DFT results

Ga3Al2NP4, (010) film, about 8 Å thick (on the ordered crystal's own axes) by DFT (PBEsol) → ionization potential 5.58 eV